Simulation summary

[scalar-relativistic r2SCAN] isolated system of one neutral nitrogen atom and one neutral zinc atom, lowest of the calculated electronic states: energy spacing of the two most stable electronic configurations identified at an interatomic distance of 1.8 Å = 0.55 eV
[scalar-relativistic r2SCAN] isolated system of one neutral cesium atom and one neutral lanthanum atom, lowest of the calculated electronic states: energy spacing of the two most stable electronic configurations identified at an interatomic distance of 1.6 Å = 0.17 eV, energy spacing of the two most stable electronic configurations identified at an interatomic distance of 1.8 Å = 0.03 eV, energy spacing of the two most stable electronic configurations identified at an interatomic distance of 2 Å = 0.03 eV, energy spacing of the two most stable electronic configurations identified at an interatomic distance of 2.2 Å = 0.12 eV, energy spacing of the two most stable electronic configurations identified at an interatomic distance of 2.4 Å = 0.06 eV, energy spacing of the two most stable electronic configurations identified at an interatomic distance of 2.6 Å = 0.01 eV
[scalar-relativistic r2SCAN] isolated system of one neutral rubidium atom and one neutral osmium atom, lowest of the calculated electronic states: energy spacing of the two most stable electronic configurations identified at an interatomic distance of 2 Å = 0.19 eV, energy spacing of the two most stable electronic configurations identified at an interatomic distance of 2.2 Å = 0.21 eV, energy spacing of the two most stable electronic configurations identified at an interatomic distance of 2.4 Å = 0.23 eV, energy spacing of the two most stable electronic configurations identified at an interatomic distance of 2.6 Å = 0.18 eV
[scalar-relativistic r2SCAN] an isolated pair of neutral N and Se atoms, lowest electronic state found: energy spacing of the two most stable electronic configurations identified at an interatomic distance of 0.5 Å = 0.62 eV, energy spacing of the two most stable electronic configurations identified at an interatomic distance of 0.6 Å = 0.38 eV, energy spacing of the two most stable electronic configurations identified at an interatomic distance of 0.8 Å = 0.84 eV